Computed values

Mg2IrAl (space group P63/mmc), (0001) surface
functional: the study of adsorption in BEEF-vdW (on RPBE's structures)
Bayesian error estimate σ for the adsorption energy of carbon (BEEF-vdW): 0.21 eV
BEEF-vdW uncertainty in the adsorption energy of CH3: 0.20 eV
BEEF-vdW ensemble uncertainty in the adsorption energy difference between C and CH3: 0.34 eV

LuPtP (space group P-6m2, #187), (10-11) surface, slab: large
functional: the study of adsorption in BEEF-vdW (on RPBE's structures)
Bayesian error estimate σ for the adsorption energy of carbon (BEEF-vdW): 0.48 eV
Bayesian error estimate σ for the adsorption energy of oxygen (BEEF-vdW): 0.30 eV
BEEF-vdW ensemble uncertainty in the adsorption energy difference between C and O: 0.70 eV